Task: estimate the transition-state theory on ωB97M-V//r2SCAN+rVV10 result for the reaction MoOF3* + H2 → MoHF3(OH)* on amorphous SiO2 with 4.1 OH/nm², functionalized by O-H* + MoOF4 → O-MoOF3* + HF (10 Pa gas pressure, 1.45 nm² cell) (remark: not checked against measurements; one patch of a glass that a learned potential made; the product can fall back, so it assumes a further step that takes 1 s; the slab has a lower form; with estimated vibrations).
Answer: log10(net TOF / s⁻¹) at 150 °C, without competing reactions -27.6, log10(net TOF / s⁻¹) at 250 °C, without competing reactions -23.9, log10(net TOF / s⁻¹) at 350 °C, without competing reactions -22.0 and log10(net TOF / s⁻¹) at 450 °C, without competing reactions -20.6